Computed values

Within r2SCAN, cubic double perovskite CaO6Sr2W is found to have a net spin moment of 0.00 μ_B/atom.

Na2Ni3S4 (Immm) was studied in r2SCAN, where its net spin moment equals 0.00 μ_B/atom.

Within HSEsol, BaMgOTe (P63mc) is found to have a net spin moment of 0.00 μ_B/atom.

Within PBE, MnPd2Sb2Y (P-4m2) is found to have a net spin moment of 0.70 μ_B/atom.